Crystal	Space group	Functional	Lattice constant a [Å]	Unit-cell parameter c [Å]	Density [g/cm³]	Average distance from each atom to its closest neighbor [Å]
Hg2Zn4Se3Te3	P3m1	GGA-PBEsol	4.238	21.02	6.515	2.539